CaCu2Ga2 [I4/mmm], (103) surface
functional: the study of adsorption in HSE06+D4 (starting from r²SCAN's structures)
adsorption energy of sulfur from HSE06 with the D4 dispersion correction: -1.943 eV

BaPtAs2 [Cmcm], (010) surface, slab: large
functional: the study of adsorption in HSE06+D4 (starting from r²SCAN's structures)
adsorption energy of sulfur from HSE06 with the D4 dispersion correction: -0.357 eV

monoclinic Li5Cu7 [C2/m, No. 12], (010) surface plane
functional: the study of adsorption in HSE06+D4 (starting from r²SCAN's structures)
adsorption energy of sulfur from HSE06 with the D4 dispersion correction: -2.75 eV

monoclinic Ba2SnTe3 [C2/c, No. 15], (010) surface plane
functional: the study of adsorption in HSE06+D4 (starting from r²SCAN+rVV10's structures)
adsorption energy of sulfur from HSE06 with the D4 dispersion correction: 0.08 eV

monoclinic Li6Ag5Cd [C2/m, No. 12], (10-1) surface plane
functional: the study of adsorption in HSE06+D4 (starting from r²SCAN's structures)
adsorption energy of sulfur from HSE06 with the D4 dispersion correction: -1.71 eV

tetragonal MgZr4N5 [I4/m, No. 87], (310) surface plane
functional: the study of adsorption in HSE06+D4 (starting from r²SCAN's structures)
adsorption energy of sulfur from HSE06 with the D4 dispersion correction: -1.71 eV

L12 PdCu3, (111) surface plane
functional: the study of adsorption in HSE06+D4 (starting from r²SCAN's structures)
adsorption energy of sulfur from HSE06 with the D4 dispersion correction: -1.30 eV

chalcopyrite copper aluminum diselenide, (110) surface plane
functional: the study of adsorption in HSE06+D4 (starting from r²SCAN's structures)
adsorption energy of sulfur from HSE06 with the D4 dispersion correction: 0.36 eV

monoclinic CaCuGa [C2/m, No. 12], (001) surface plane
functional: the study of adsorption in HSE06+D4 (starting from r²SCAN's structures)
adsorption energy of sulfur from HSE06 with the D4 dispersion correction: -2.11 eV

BaCaGe [Pnma], (101) surface
functional: the study of adsorption in HSE06+D4 (starting from r²SCAN+rVV10's structures)
adsorption energy of sulfur from HSE06 with the D4 dispersion correction: -2.45 eV

orthorhombic MgCd2Se3 [Cmc2_1, No. 36], (100) surface plane
functional: the study of adsorption in HSE06+D4 (starting from r²SCAN+rVV10's structures)
adsorption energy of sulfur from HSE06 with the D4 dispersion correction: 0.81 eV

β1-Cu3Al [Fm-3m], (110) surface
functional: the study of adsorption in HSE06+D4 (starting from r²SCAN's structures)
adsorption energy of sulfur from HSE06 with the D4 dispersion correction: -1.87 eV